{"compound": "RbKCuAs", "space_group": "P21/m", "system": "Cs substituting for Rb, 1 in 8", "method": "vdW-DF2", "remark": "doubtful: it includes the strain energy of another functional's geometry", "substitutional energy [eV]": 0.00}
{"compound": "hexagonal Mg9Si5", "space_group": "P63/m", "system": "substitutional Ga impurity at the Si site (Ga_Si) (site 2 of 3), substitution level 1/10", "method": "AM05", "remark": "doubtful: it includes the strain energy of another functional's geometry", "substitutional energy [eV]": 0.14}
{"compound": "hexagonal Cu6GaZn", "space_group": "P-6m2", "system": "substitutional Si impurity at the Ga site (Si_Ga), substitution level 1/6", "method": "HSE", "substitutional energy [eV]": 0.34}
{"compound": "Y3Cu8Ga", "space_group": "Cm", "system": "Pd substituting for Cu (site 2 of 4), 1 in 24", "method": "PET-OMat-S (machine-learned potential)", "substitutional energy [eV]": -1.12}
{"compound": "monoclinic O5SrTiV", "space_group": "C2/c", "system": "substitutional Rb impurity at the Sr site (Rb_Sr), substitution level 1/4", "method": "r2SCAN+D3(BJ)-ATM", "remark": "doubtful: it includes the strain energy of another functional's geometry", "substitutional energy [eV]": 2.57}
{"compound": "wurtzite-stannite Cu2CdGeS4", "space_group": "Pmn21", "system": "Bi substituting for Ge, 1 in 4", "method": "r2SCAN+SOC", "substitutional energy [eV]": 1.81}
{"compound": "orthorhombic Ru5V3", "space_group": "Pbam", "system": "substitutional Hf impurity at the vanadium site (Hf_V) (8-fold site), substitution level 1/12", "method": "HSE", "remark": "doubtful: it includes the strain energy of another functional's geometry", "substitutional energy [eV]": 0.68}
{"compound": "tetragonal Cl2FHSr2", "space_group": "P-4m2", "system": "substitutional Br impurity at the Cl site (Br_Cl), substitution level 1/16", "method": "r2SCAN+SOC", "substitutional energy [eV]": 0.54}
{"compound": "Te2Se", "space_group": "R3m", "system": "Bi substituting for Se, 1 in 16", "method": "PET-OMat-S+D3(BJ) (machine-learned potential)", "substitutional energy [eV]": 0.34}
{"compound": "Li2HgBr4", "space_group": "P-42m", "system": "Sb substituting for Hg, 1 in 4", "method": "PET-OMat-S (machine-learned potential)", "substitutional energy [eV]": 1.07}
{"compound": "triclinic SSeSi", "space_group": "P-1", "system": "substitutional O impurity at the S site (O_S), substitution level 1/12", "method": "DFT-LDA", "remark": "doubtful: it includes the strain energy of another functional's geometry", "substitutional energy [eV]": -2.45}
{"compound": "monoclinic As6Pt4Sr", "space_group": "C2/c", "system": "substitutional S impurity at the As site (S_As) (site 1 of 3), substitution level 1/24", "method": "r2SCAN+SOC", "remark": "doubtful: it includes the strain energy of another functional's geometry", "substitutional energy [eV]": 0.60}